Simulation summary

compound & symmetry & case & method & result & experiment \\
\hline
Mo & Fm-3m & - & LDA (VWN) & average DOS within approximately ±0.2 eV of the Fermi level 1.249 states/eV per atom; avg. Fermi velocity v_F 5.578 10⁵ m/s & - \\
1T-ferrous chloride & P-3m1, No. 164 & (0001) in-plane biaxial strain of -1% & DFT-LDA & average DOS within approximately ±0.2 eV of the Fermi level 0.792 states/eV per atom; avg. Fermi velocity v_F 1.456 10⁵ m/s; spin polarization around the Fermi energy -100 %; largest on-site spin moment 3.470 Bohr magnetons & unstrained FeCl2 (R-3m): ordered moment = 4.2 μB (for Fe, 4.2 K) \\
Cu2PtNi & P3m1, No. 156 & - & SCAN & average DOS within approximately ±0.2 eV of the Fermi level 0.545 states/eV per atom; avg. Fermi velocity v_F 4.971 10⁵ m/s; spin polarization around the Fermi energy -39.70 %; largest on-site spin moment 1.051 Bohr magnetons & - \\
ScCo3B2 & P6/mmm, No. 191 & (11-20) in-plane biaxial strain of +1.5% & GGA-PBE & average DOS within approximately ±0.2 eV of the Fermi level 0.593 states/eV per atom; strain energy 6.299 meV per atom; mean biaxial stress (tension positive) 6.306 GPa & - \\
VAl3N & Pm-3m, No. 221 & - & LAK & average DOS within approximately ±0.2 eV of the Fermi level 0.694 states/eV per atom; spin polarization around the Fermi energy -97.81 %; largest on-site spin moment 1.137 Bohr magnetons & - \\
In2GaSe3 & P-3m1 & - & DFT-LDA & average DOS within approximately ±0.2 eV of the Fermi level 0.390 states/eV per atom & - \\
NbW2Mo3 & Cmm2 & -3% biaxial strain in the (010) plane & GGA-PBE & average DOS within approximately ±0.2 eV of the Fermi level 0.511 states/eV per atom; strain energy 46.31 meV per atom; mean biaxial stress (tension positive) -15.48 GPa & - \\
W2Mo3 & C2/m, No. 12 & under uniaxial strain of -1.5% in the [100] direction & GGA-PBEsol & average DOS within approximately ±0.2 eV of the Fermi level 0.546 states/eV per atom; strain energy 4.572 meV per atom; uniaxial stress (+ tensile, − compressive) -6.129 GPa & - \\